Computed values

Compound & System & Theory & Remark & Free surface segregation energy, bulk Cu interstitial site → AlN fracture surface (negative when surface-bound) [eV] \\
\hline
H at the Cu(111)/Al-terminated wurtzite AlN(0001) coincidence interface & area per solute 0.72 nm², supercell with 13:9 surface cells, rotation angle 13.9°, in-plane strains in AlN of -2.2% and -2.2% & r2SCAN & not checked against measurements; an idealized interface, with no sites tried inside the AlN; the conductor would break within itself first; includes a transfer of charge that parted faces wouldn't have & -1.57 \\